Calculated properties

KTlZn2F6 (potassium thallium zinc fluoride) (Fm-3m, No. 225); DFT-PBEsol; mean electronic relative permittivity: 2.974; mean lattice thermal conductivity at 300 K: 1.559 W/(m K); mean lattice thermal conductivity at 300 K with a single isotope of each element: 1.563 W/(m K); long-wavelength refractive index (mean over directions): 1.724; birefringence (extraordinary less ordinary index): 0.000
Ga2 O3 S3 Si2 (P1, No. 1), lattice fixed to that of Al2Si2S3O3; HLE16; mean electronic relative permittivity: 5.032; long-wavelength refractive index (mean over directions): 2.243
ordered LiTe0.75S0.25 (P1, No. 1); DFT (r2SCAN) (remark: doubtful); mean electronic relative permittivity: 9.369; long-wavelength refractive index (mean over directions): 3.061
CsRbCaThSe4 (P2/m); DFT (r2SCAN); mean electronic relative permittivity: 4.573; long-wavelength refractive index (mean over directions): 2.139
Cd1 In6 O12 Sr3 Te1 (R3m, No. 160); r2SCAN+D3(BJ)-ATM; mean electronic relative permittivity: 3.467; long-wavelength refractive index (mean over directions): 1.862
Cd2Zn3S3Se2 (Imm2); DFT-PBEsol (remark: doubtful); mean electronic relative permittivity: 6.823; long-wavelength refractive index (mean over directions): 2.612
Cs2Rb4OTe2 (C2/m); DFT-PBEsol; mean electronic relative permittivity: 4.365; long-wavelength refractive index (mean over directions): 2.089
K1 Li1 Na1 Se4 V1 (I-4, No. 82); DFT (r2SCAN) (remark: doubtful); mean electronic relative permittivity: 5.262; long-wavelength refractive index (mean over directions): 2.294
ordered In0.5Al0.5BP2 (Pmm2, No. 25); AK13 (remark: doubtful); mean electronic relative permittivity: 8.986; long-wavelength refractive index (mean over directions): 2.998
wurtz-stannite CZSiS, +1.5% isotropic strain within the (001) plane; DFT-PBEsol (remark: doubtful); mean electronic relative permittivity: 7.685; long-wavelength refractive index (mean over directions): 2.772
K3HF2 (Immm); DFT (LDA); mean electronic relative permittivity: 2.301; long-wavelength refractive index (mean over directions): 1.517
BaSiN2 (I-42d), +2.4% biaxial strain in the (110) plane; DFT (LDA); mean electronic relative permittivity: 6.266; long-wavelength refractive index (mean over directions): 2.503
KTl2TaSe4 (I-42m); DFT (r2SCAN); mean electronic relative permittivity: 5.859; long-wavelength refractive index (mean over directions): 2.421; birefringence (extraordinary less ordinary index): -0.306
Mg3Zn3S2TeSe3 (Cm); DFT (r2SCAN); mean electronic relative permittivity: 5.223; long-wavelength refractive index (mean over directions): 2.285
B1 Cu2 In1 Te4 (I-4, No. 82); DFT-PBEsol (remark: doubtful); mean electronic relative permittivity: 13.29; long-wavelength refractive index (mean over directions): 3.646
Ag1 Cd2 Ga1 S2 Se2 (Fmm2, No. 42); DFT (r2SCAN) (remark: doubtful); mean electronic relative permittivity: 6.400; long-wavelength refractive index (mean over directions): 2.530